Formula	Symmetry	System	Theory	Remark	Result
diamond(100)-(2×1), with one H on each dimer atom, after adsorbing 7.9 O per nm²	-	surface unit cell of 1.01 nm²	r2SCAN+rVV10	from a provisional projection	mean ICOHP of the intact C–C back bonds before modification, for surface C bonded to 1 O of the added atoms -10.07 eV; mean ICOHP per intact C–C back bond in the modified surface, surface C carrying 1 added O -10.08 eV
α-cristobalite SiO2(101) with 4.9 single silanols per nm²	-	band of the O-H stretch of OH bonded to Si (one mode per cell) at the reacting site before the step O-SiMe3* + WF6 → O-WF5* + SiMe3F (earlier: SiMe3(NMe2) binds at O-H and loses NMe2 as HNMe2), 1.6 nm² cell	rev-vdW-DF2	-	mean length of the bonds involved in the stretch 0.974 Å
pristine monoclinic HfO$_2$($\bar{1}$11)	-	Si atom (in Cl2Si; bonded to 2 Cl, and to 2 O of the surface) of the adsorbed product of the step SiCl3* → SiCl2* + Cl* (earlier: Si2Cl6 dissociates at its bond to SiCl3; SiCl3 = trichlorosilyl), adsorbed at an areal density of 0.76/nm²	r2SCAN on r2SCAN+rVV10 geometries	the product may have lower forms	Bader charge on Si in the ground state 3.06 e; QTAIM charge of Si in the presence of the core hole, including the hole's charge 2.88 e; change in adsorbate Bader electron population from the ground state to the core-hole state (overestimates electron transfer) 0.46
zinc-blende SeZn	-	Al at the Zn position complexed with N at the Se position, charge 0, C3v symmetry, local vibrational mode: the 2nd highest of 4, 2-fold degenerate	HSE06 at r2SCAN's lattice	-	harmonic wavenumber for a supercell of 64 lattice sites with single-k-point sampling 492 cm⁻¹
reaction Ti(cyclo[CCHCHCHCH])* → Ti* + cyclo[CCHCHCHCH]* on Al-terminated γ-TiAl(110) precovered with 15.3 Al per nm²	-	1.37 nm² surface supercell	rev-vdW-DF2	this method missed its lab check on clean surfaces' barriers; the surface itself rearranges; the layer rearranges into a higher form than its reference, and a lower one may exist; the barrier may be far too high, as the path may not begin at the reactant's lowest pose; only an estimate, as no saddle converged	intrinsic activation energy of the surface step, from the adsorbed reactant 2.33 eV
a-InZnO (In:Zn = 1:3)	-	Zn atom (bonded to 4 O; 3.19 Å from the defect) at interstitial H (charge -1; as H on metal; nearest metals In at 1.8 Å, Zn at 2.5 Å, Zn at 2.6 Å, Zn at 2.7 Å and Zn at 3.2 Å)	DFT-r2SCAN	not checked against measurements; a learned potential made the glass; usually not the lowest form at this charge; without the cell's charged background, about 0.2 eV higher per unit of positive charge; with the core hole its sign may differ	Zn 1s binding energy shift in the initial-state approximation, relative to the Zn mean in the pristine film 0.28 eV; Zn 1s binding energy shift in the initial-state approximation, relative to the same atom without the defect -0.10 eV
a single In adatom at a B step (with a triangular microfacet) of Al(111)	-	-	transition-state theory on r2SCAN+rVV10	this method missed its lab check on barriers	hop-over (roll-over) step-descent rate per path at 25 °C 2e+09 s⁻¹; hop-over (roll-over) step-descent rate per path at 100 °C 6.2e+09 s⁻¹; hop-over (roll-over) step-descent rate per path at 250 °C 2.3e+10 s⁻¹
amorphous multicomponent oxide with In, Ga and Zn cations in a mole ratio of 1:4:1	-	O atom (bonded to 2 Ga and 2 Zn; 3.11 Å from the defect) at interstitial H (charge -1; as a hydroxyl; nearest metals Ga at 2.4 Å, Ga at 2.6 Å, Zn at 2.7 Å, Ga at 2.8 Å and In at 3.0 Å)	HSE06 on r2SCAN geometries	such values missed their lab check; a learned potential made the glass; it may ionize in a larger cell; metals trap two of the electrons, and in HSE06 such forms are almost never as stable as charge +1	¹⁷O quadrupolar coupling constant C_Q -3.94 MHz
zircon (O$_4$SiZr)	-	interstitial H atom, net magnetization 0 μB (q = +1), 1 μB (q = 0)	DD-r2SCAN	one charge is never the lowest (negative U); from an extrapolated curve; such barriers missed their lab check, and real ones can be far lower	classical barrier to electron trapping by the defect in charge state +1, from configuration-coordinate curves 0.04 eV
clean wurtzite ZnO(10$\bar{1}$0) slab	-	ordered monolayer of the carboxylic acid C12H22O2 (R-COOH → RCOO* + H*, R = undec-10-enyl, H* on a surface anion), areal density 3.98 nm⁻², 2-molecule supercell	rev-vdW-DF2	not checked against measurements	grafting energy per molecule from the vapour onto the ungrafted surface (favourable when negative) -2.85 eV; reaction energy per unit area relative to the uncoated surface and gas-phase molecules (negative = favorable) -11.3 eV/nm²
Bi atom dissolved interstitially in amorphous Zr$_{41}$Si$_{11}$N$_{48}$	-	optimized from starting points in the largest free-volume pockets, avg. over sites	DFT-r2SCAN	a learned potential made the glass	q$_{Bader}$(Bi) at the energy minimum -0.59 e; volume of the Bader basin of Bi at its resting site 30.4 Å3; on-site magnetic moment of bismuth in its relaxed configuration 0 Bohr magnetons; relaxed NN distance around Bi 2.67 Å
zircon-type HfO$_4$Si	-	B at the Si position complexed with P at the Si position, charge -1, spin 1/2, about C1 symmetry, nucleus: O with 1 P at 1.60 Å and 2 Hf at 2.21 to 2.27 Å, 1.6 Å from the atom with the most spin	DFT-HSE06	this charge is never the stable one	isotropic ¹⁷O hyperfine constant A$_{iso}$ -20.6 MHz; anisotropic ¹⁷O hyperfine coupling constant b (A∥ = a + 2b) -4.59 MHz; ¹⁷O NQCC -5.95 MHz; asymmetry parameter η 0.43; integrated spin magnetization in the atom's Voronoi volume 0.028 electrons; s contribution to the site's PAW-sphere spin magnetisation 0.002 electrons
AlRh	Pm$\bar{3}$m	Pt diffusing by the vacancy mechanism, substitutional on the Al site, paired with V_Al	optB86b-vdW on r2SCAN geometries	the same calculation in r2SCAN missed its lab check; an upper bound	E$_a$ for diffusion at constant c$_v$ 2.48 eV
WSi2	I4/mmm	H migration by the interstitial mechanism	PBEsol on rescaled r2SCAN geometries	not checked against measurements	activation energy for migration in the (001) plane neglecting zero-point energy 0.38 eV; E$_m$ in the (001) plane (incl. r2SCAN ZPE) 0.38 eV
transition state of the gas-phase protolysis Rh(Me-amd)(CO)2 + N2H4 → Rh(NH2NH)(CO)2 + HMe-amd	-	singlet path; HMe-amd: N,N'-dimethylacetamidine, Me-amd: N,N'-dimethylacetamidinate	ωB97X-D3(BJ)	-	bond-breaking Rh···N distance 2.11 Å; MBO of the breaking Rh–N bond 0.37; bond-breaking H···N distance 1.30 Å; MBO of the breaking H–N bond 0.56; length of the forming Rh–N bond 2.07 Å; Mayer bond index for the forming Rh-N bond 0.57
amorphous In-Ga-Zn oxide (In:Ga:Zn = 10:1:1)	-	O atom (neighbours In at 2.07 Å (which has 5 O), In at 2.07 Å (5 O), In at 2.15 Å (6 O)), defect-free, quenched sample 6, rearranged to a lower form, 1 eV broadening, energy scale calibrated to ZnO's measured peak	LAK with a full core hole on r2SCAN geometries	such values missed their lab check; a learned potential made the glass	O K-edge absorption onset at a cross section of 0.25 Mb 531.13 eV; O K-edge XAS intensity-weighted average energy (IWAE, 528–548 eV) 538.25 eV; 1st peak energy in O K-XANES (of 3 peaks) 532.7 eV; O K-edge XAS peak position (peak 2 of 3) 536.2 eV; position of the 3rd of 3 oxygen K-edge X-ray absorption peaks 539.5 eV
a-InGaO (In:Ga = 1:1)	-	O atom (bonded to 1 In and 2 Ga; 2.58 Å from the defect) at an O vacancy (charge +2; the missing O was bonded to 3 Ga; nearest metals Ga at 2.2 Å, Ga at 2.2 Å, Ga at 2.8 Å, Ga at 2.9 Å and Ga at 3.5 Å)	DFT-r2SCAN	such values missed their lab check; a learned potential made the glass	¹⁷O quadrupolar coupling constant C_Q 5.53 MHz; electric field gradient asymmetry parameter 0.73
(111) face of bare iridium	-	ordered monolayer of the thiol C7H8S (R-SH → RS* + ½ H2, R = benzyl), areal density 3.93 nm⁻², 2-molecule supercell	BEEF-vdW on rev-vdW-DF2 geometries	this kind of calculation missed its lab check; such changes were mostly too negative	ΔΦ -1.74 eV
amorphous Ga$_2$O$_3$	-	O atom (bonded to 3 Ga at 1.86 to 2.03 Å), pristine, quenched model 8	DFT-r2SCAN	such values missed their lab check; a learned potential made the glass	¹⁷O quadrupolar coupling constant C_Q 5.16 MHz; electric field gradient asymmetry parameter 0.58
amorphous In$_2$O$_3$	-	In atom (with a share of the trapped electrons; neighbours O at 2.18, 2.25, 2.25 and 2.26 Å; nearest metal In at 3.08 Å; 1.91 Å from the defect) at an O vacancy with one H 3.8 Å away (charge -1; as H on metal; the missing O was bonded to 3 In; the metals nearest to the vacant site are In at 1.8 Å, In at 1.9 Å, In at 2.2 Å, In at 3.5 Å and In at 3.5 Å)	LAK on r2SCAN geometries	such values missed their lab check, which had only other elements; a learned potential made the glass; it may ionize in a larger cell; metals trap two of the electrons, and in HSE06 such forms are almost never as stable as charge +1; the sign means little, as η is near 1	quadrupole coupling constant C_Q of ¹¹⁵In 216 MHz; electric field gradient asymmetry parameter 0.98
Y-doped polar orthorhombic HfO$_2$ (Pca2₁) with Y on 12.5% of cation sites and charge-compensating vacancies on 3.12% of O sites	-	(001) layer strained biaxially by +2%, random alloy modelled by a single Hf$_{28}$Y$_4$O$_{62}$ SQS, no domain walls, long axis as 1 and polarization direction as 3, fluorite taken as the nonpolar reference	DFT (LDA)	not checked against measurements	elastic constant C$_{44}$ 77 GPa; elastic constant C$_{55}$ 65 GPa; elastic constant C$_{66}$ 97 GPa
bare r-TiO$_2$(110) (rutile phase)	-	Cl atom (in Cl3Si; bonded to Si, and to Ti of the surface; Cl-Si 2.11 Å, Cl-surface Ti 2.67 Å) of the adsorbed product of the step Si2Cl6 → SiCl3* + SiCl3* (SiCl3 = trichlorosilyl), adsorbed at an areal density of 0.87/nm²	r2SCAN+rVV10	the product may have lower forms	Δz above the uppermost heavy atom of the adsorbate-free surface 1.3 Å
the reaction AlH2(hfac)* → AlH2* + hfac* on Cu(111)	-	hfac: hexafluoroacetylacetonate	r2SCAN+rVV10//rev-vdW-DF2	the same calculation in rev-vdW-DF2 missed its lab check; DFT didn't follow the whole path	transition-state energy referenced to the vapour-phase reactant -0.20 eV
pristine TiN(100)	-	surface Ti atom (bonded to 5 N, and to C of the adsorbate; 0.1 Å below the adsorbate-free surface's top heavy atom) beside the adsorbed product of the step W(CO)6 → W(CO)5* + CO*, adsorbed at an areal density of 0.86/nm²	r2SCAN+rVV10	the program warned about the relaxation's electronic state; the product may have lower forms	smallest bonded Ti–N distance 2.11 Å; largest bond length d(Ti–N) 2.14 Å; Ti–C bond length to the adsorbate 2.18 Å